{"formula": "Zr2TaCN2", "sg": "P-3m1", "xc": "DFT (PBEsol)", "PBEsol temperature derivative of pressure at constant volume and 300 K [MPa/K]": 6.26, "absolute value of the average CLTE at 300 K, calculated with PBEsol [10⁻⁶/K]": 7.6}
{"formula": "Th2OsGe2", "sg": "C2/m", "xc": "DFT (PBEsol)", "PBEsol temperature derivative of pressure at constant volume and 300 K [MPa/K]": 3.31, "PBEsol magnitude of the thermal pressure coefficient αK_T at T = 300 K [MPa/K]": 3.31}
{"formula": "rock-salt zirconium(IV) carbide", "sg": "Fm-3m", "xc": "DFT (PBEsol)", "PBEsol temperature derivative of pressure at constant volume and 300 K [MPa/K]": 3.87}
{"formula": "LaPdGe2", "sg": "Cmcm", "xc": "DFT (PBEsol)", "PBEsol temperature derivative of pressure at constant volume and 300 K [MPa/K]": 3.30}
{"formula": "beta-ZrSi", "sg": "Cmcm", "xc": "DFT (PBEsol)", "PBEsol temperature derivative of pressure at constant volume and 300 K [MPa/K]": 3.25}
{"formula": "Hf2Ti4CN", "sg": "Immm", "xc": "DFT (PBEsol)", "PBEsol temperature derivative of pressure at constant volume and 300 K [MPa/K]": 2.55, "absolute value of the average CLTE at 300 K, calculated with PBEsol [10⁻⁶/K]": 5.9}
{"formula": "PrOs2Si2", "sg": "I4/mmm", "xc": "DFT (PBEsol)", "PBEsol temperature derivative of pressure at constant volume and 300 K [MPa/K]": 3.12, "absolute value of the average CLTE at 300 K, calculated with PBEsol [10⁻⁶/K]": 6.6}
{"formula": "NbP2", "sg": "C2/m", "xc": "DFT (PBEsol)", "PBEsol temperature derivative of pressure at constant volume and 300 K [MPa/K]": 2.54}
{"formula": "hexagonal zirconium monophosphide", "xc": "DFT (PBEsol)", "PBEsol temperature derivative of pressure at constant volume and 300 K [MPa/K]": 3.04, "absolute value of the average CLTE at 300 K, calculated with PBEsol [10⁻⁶/K]": 7.0}
{"formula": "ZrBeSi", "sg": "P6_3/mmc", "xc": "DFT (PBEsol)", "PBEsol temperature derivative of pressure at constant volume and 300 K [MPa/K]": 3.05}
{"formula": "CsCl-type MgTl", "xc": "DFT (PBEsol)", "PBEsol temperature derivative of pressure at constant volume and 300 K [MPa/K]": 3.46, "(∂T/∂P)_S at 300 K from PBEsol [K/GPa]": 15.3}
{"formula": "NbBeSi", "sg": "P6_3/mmc", "xc": "DFT (PBEsol)", "PBEsol temperature derivative of pressure at constant volume and 300 K [MPa/K]": 4.10}